DFT results

Calculations on an In atom (bonded to 4 O and 1 H; to 5 O without the defect; 2.15 Å from the defect) at an O vacancy holding one H (charge +1; as H on metal; the missing O was bonded to 2 In and 1 Ga; nearest metals Ga at 1.8 Å, In at 2.3 Å, In at 2.7 Å, Zn at 3.2 Å and In at 3.5 Å) in InGaZnO4 (amorphous, low density, 4.75 g/cm³) with r2SCAN (remark: such values missed their lab check, which had only other elements; a learned potential made the glass) yield a quadrupole coupling C_Q of ¹¹⁵In of 494 MHz and a field-gradient asymmetry η of 0.84.